First-principles data

Formula & Space group & System & Theory & Remark & Result \\
\hline
(110) Co2 Ni1 Rh1 surface & #99 & 3.6 Å thick & r2SCAN meta-GGA & - & mean nearest-neighbour (NN) spacing 2.391 angstrom; film thickness measured between the outermost atomic centers 1.852 angstrom; shortest interatomic distance 2.342 angstrom \\
1T-ZrTe2 & P-3m1 & Ag substituting for Zr, 1 in 9 & optB88-vdW & doubtful: it includes the strain energy of another functional's geometry & ΔE$_{sub}$ 3.81 eV \\